Computed values

[r²SCAN with HSE06 band edges] ferroelectric orthorhombic ZrO2, interstitial lithium, in the growth environment that most promotes this defect (remark: further charges may be stable): formation energy with Fermi level at valence band top (charge +1) = -2.81 eV, formation energy with Fermi level at valence band top (charge 0) = 1.98 eV
[r²SCAN with HSE06 band edges] SrSiN2 [P21/c], interstitial N, in the growth that favours it most: formation energy with Fermi level at valence band top (charge +3) = 3.38 eV, formation energy with Fermi level at valence band top (charge +2) = 3.26 eV, formation energy with Fermi level at valence band top (charge +1) = 3.12 eV, formation energy with Fermi level at valence band top (charge 0) = 3.86 eV, formation energy with Fermi level at valence band top (charge -1) = 5.73 eV, formation energy with Fermi level at valence band top (charge -3) = 12.58 eV
[r²SCAN with HSE06 band edges] α-ZnP2 [P43212], Si on P's site, site 8b at 0.18 0.7 0.44, in the growth that favours it most (remark: further charges may be stable): formation energy with Fermi level at valence band top (charge 0) = 1.67 eV, formation energy with Fermi level at valence band top (charge -1) = 2.48 eV
[r²SCAN with HSE06 band edges] Mg2TiO4 [P4122], Sm on Mg's site, site 4c at 0.25 0.25 0.38, in the growth that favours it most (remark: further charges may be stable): formation energy with Fermi level at valence band top (charge +1) = -2.88 eV, formation energy with Fermi level at valence band top (charge 0) = 1.32 eV